Calculated properties

Task: estimate the r2SCAN result for a (112̄0) slab of KGd(CO₃)₂ (P3m1) (remark: perhaps lowered by a distortion).
Answer: surface energy 0.67 J/m²

Q: What does r2SCAN give for melilite-type Ba₂CuGe₂O₇?
A: The net magnetic moment μ is 0.00 Bohr magnetons per atom.